* TiZr3La4Si4 in I-42m: TPSS (remark: doubtful: it includes the strain energy of another functional's geometry) enthalpy of mixing ΔH_mix from the P4/nmm end members LaZrSi and LaTiSi 7.477 meV/atom
* La2ZrTiSi2 in P-4m2: WC (remark: doubtful: it includes the strain energy of another functional's geometry) enthalpy of mixing ΔH_mix from the P4/nmm end members LaZrSi and LaTiSi 6.465 meV/atom
* Ti3ZrLa4Si4 in I-42m: vdW-DF2 (remark: doubtful: it includes the strain energy of another functional's geometry) enthalpy of mixing ΔH_mix from the P4/nmm end members LaZrSi and LaTiSi 7.859 meV/atom